First-principles data

crystal  space group  case  method  result  experiment
AlGa2  I4/mmm, tetragonal  -  BEEF-vdW  volume per atom 18.2 Å³/atom  -
BaCu2S2  I4/mmm  -  PBE0  computed lowest direct band-gap energy E_dir 1.539 eV  BaCu2S2 (α, Pnma): band gap 2.3 eV
BaInAlO4  I4mm, tetragonal  -  SCAN+rVV10  reciprocal of the direction-averaged inverse hole effective mass 1.502 mₑ  -
AlGa3P2As2  Cm, monoclinic  at 1 GPa  DFT-r2SCAN  maximum first-shell Al–neighbour separation r_max 2.443 Å; change in cell volume -1.192 %  -